{"formula": "orthorhombic ordered Sr0.75Ca0.25Si2", "sg": "C222", "xc": "r2SCAN", "energy of mixing from SrSi2 and CaSi2 in the I41/amd structure [meV/atom]": 5.212}
{"formula": "monoclinic ordered Sr0.5Ca0.5Si2", "sg": "P2/c", "xc": "PBE+D3(BJ)", "remark": "doubtful: it includes the strain energy of another functional's geometry", "energy of mixing from SrSi2 and CaSi2 in the I41/amd structure [meV/atom]": 6.791}